crystal & symmetry & case & functional & remark & result & measured \\
\hline
Rb2TeCl6 & I4/m & - & mBEEF & doubtful: it includes the strain energy of another functional's geometry & heat of formation -1.51 eV per atom & Rb2TeCl6 (Fm-3m): formation enthalpy -1237 kJ/mol (single crystal, 298 K) \\
Hf$_{4}$AlC$_{2}$Se & P$\bar{6}$m2, No. 187 & - & MACE-MPA-0 (machine-learned potential) & without LO-TO splitting & top zone-centre optical mode 461 1/cm & - \\
CaH$_{2}$O$_{2}$ & P$\bar{3}$m1, No. 164 & neutral point defect $\mathrm{v_{H}}$, 70-atom supercell, referenced to the pure elements & GGA-PBEsol & - & defect formation energy 3.27 eV & - \\
TlSbO$_{4}$ & Cmmm, No. 65 & - & r2SCAN meta-GGA & doubtful: the gap is so narrow that the bands may be inverted & effective mass of electrons 0.15 m0 & - \\